{"compound": "CoRu3Si8", "space_group": "Pm-3m, no. 221", "method": "AM05", "remark": "doubtful: it includes the strain energy of another functional's geometry", "ΔE_mix vs. Fm-3m CoSi2 and Fm-3m RuSi2 [meV per atom]": -15.32}
{"compound": "CoRuSi4", "space_group": "P4/mmm, no. 123", "method": "DFT (r2SCAN)", "remark": "doubtful: it includes the strain energy of another functional's geometry", "ΔE_mix vs. Fm-3m CoSi2 and Fm-3m RuSi2 [meV per atom]": -22.74}